Calculations on Pt substituting for Ni in NbNi2Zn3 in P4/mmm (1 in 8) with GGA-PBEsol yield a substitution energy of -0.5 eV.
With SevenNet-0 (machine-learned potential), we obtain for a titanium-on-hafnium substitution (next to 6 N) in Hf<sub>2</sub>VCN<sub>2</sub> in P3m1 (1 of 8 replaced) a substitution energy of -0.1 eV.
Calculations on a lithium-on-copper substitution in Pt<sub>2</sub>CuAl in Pmmm (1 of 8 replaced) with PET-MAD-S 1.6 (machine-learned potential) yield a substitution energy of -0.9 eV.
With HSE, we obtain for an indium-on-zinc substitution (next to 3 Hf, 8 Ni and 3 Zn) in HfNi<sub>3</sub>Zn<sub>2</sub> in P-3m1 (1 of 12 replaced) (remark: doubtful) a substitution energy of 0.2 eV.
With DFT-LDA, we obtain for a tin-on-bismuth substitution in Cs<sub>2</sub>LiBi in Cmcm (1 of 8 replaced) (remark: doubtful: it includes the strain energy of another functional's geometry) a substitution energy of 1.6 eV.
With r²SCAN, we obtain for an aluminum-on-cadmium substitution (site 1 of 5) in Cd<sub>5</sub>ZnS<sub>6</sub> in Pm (1 of 20 replaced) (remark: doubtful) a substitution energy of 0.2 eV.
Calculations on an antimony-on-tellurium substitution (site 2 of 3) in Mg<sub>3</sub>Cd<sub>2</sub>ZnTe<sub>6</sub> in P-4m2 (1 of 24 replaced) with SevenNet-0 (machine-learned potential) yield a substitution energy of 1.0 eV.
Calculations on a lutetium-on-gadolinium substitution in GdIr<sub>2</sub> in Fd-3m (1 of 8 replaced) with PET-OMat-S (machine-learned potential) yield a substitution energy of -0.2 eV.
With GGA-PBEsol, we obtain for substitutional yttrium in Pt in I4/mmm (1 of 36 replaced) a substitution energy of -3.4 eV.
Calculations on a gallium-on-indium substitution in Pd<sub>7</sub>In in Fm-3m (1 of 4 replaced) with GGA-PBEsol yield a substitution energy of -0.2 eV.
With SevenNet-l3i5 (machine-learned potential), we obtain for an indium-on-tin substitution (next to 2 Si and 2 Sn) in Sn<sub>2</sub>GeSi<sub>11</sub> in P1 (1 of 4 replaced) a substitution energy of 0.0 eV.
Calculations on As substituting for Bi in Pt5GaBi in P4/mmm (1 in 4) with HSE yield a substitution energy of -0.2 eV.
Calculations on a chlorine-on-sulfur substitution in ordered Mg<sub>0.25</sub>Hg<sub>0.75</sub>S in P-43m (1 of 32 replaced) with PET-OMat-S (machine-learned potential) yield a substitution energy of -1.2 eV.
Calculations on a magnesium-on-tin substitution (next to 2 Si and 2 Sn) in Sn<sub>4</sub>Ge<sub>3</sub>Si<sub>5</sub> in Pm (1 of 8 replaced) with GGA-PBEsol (remark: doubtful) yield a substitution energy of 0.5 eV.
With r²SCAN, we obtain for a beryllium-on-platinum substitution in delafossite PtCoO<sub>2</sub> (1 of 7 replaced) a substitution energy of -0.9 eV.
Calculations on Rb substituting for Ba in cubic perovskite BaNbO3 in Pm-3m (1 in 8) with r2SCAN+D3(BJ)-ATM+SOC (remark: doubtful: it includes the strain energy of another functional's geometry) yield a substitution energy of 1.3 eV.